Simulation summary

FH6NaO6Se (R3); PBE; density: 2.692 g/cm³; mean distance to the nearest neighbour: 1.186 Å; lattice constant a: 6.028 Å; lattice constant c: 13.11 Å; mean distance from the Se site to its 6 nearest neighbours: 1.824 Å
AgCu2Ni (P4/mmm); PBE; density: 9.292 g/cm³; mean distance to the nearest neighbour: 2.634 Å; lattice constant a: 3.783 Å; lattice constant c: 3.667 Å; mean distance from the Ag site to its 12 nearest neighbours: 2.648 Å
CaFeO6SrTi (F-43m); PBE; density: 4.825 g/cm³; mean distance to the nearest neighbour: 2.054 Å; lattice constant a: 7.667 Å; mean distance from the Ti site to its 6 nearest neighbours: 1.952 Å
BaIn2O8Si2 (P-3); PBEsol; density: 4.199 g/cm³; mean distance to the nearest neighbour: 1.767 Å; lattice constant a: 5.477 Å; lattice constant c: 8.389 Å; mean distance from the In site to its 4 nearest neighbours: 2.032 Å
Ni2MnIn (Fm-3m), -2.4% biaxial strain in the (001) plane; PBE; density: 8.634 g/cm³; mean distance to the nearest neighbour: 2.620 Å; shortest distance from In to its first shell of neighbours: 2.620 Å; longest distance from In to its first shell of neighbours: 2.620 Å; strain normal to the (001) plane: 4.683 %
AlAs8B7 (P-6m2); PBE+D3(BJ); density: 3.832 g/cm³; mean distance to the nearest neighbour: 2.014 Å; lattice constant a: 3.488 Å; lattice constant c: 28.87 Å; mean distance from the As site to its 3 nearest neighbours: 2.014 Å
lanthanum orthoantimonate (Cmc2_1); PBE; density: 6.392 g/cm³; mean distance to the nearest neighbour: 2.061 Å; lattice constant a: 4.003 Å; lattice constant b: 14.92 Å; lattice constant c: 5.648 Å; mean distance from the Sb site to its 6 nearest neighbours: 2.010 Å
tetragonal bismuth ferrite; PBEsol (remark: not the ground state); density: 7.935 g/cm³; mean distance to the nearest neighbour: 1.980 Å; lattice constant a: 3.698 Å; lattice constant c: 4.787 Å; mean distance from the Fe site to its 6 nearest neighbours: 2.120 Å [experimental value: BiFeO3 (perovskite, R3c): density 8.331 g/cm³ (from unit-cell volume)]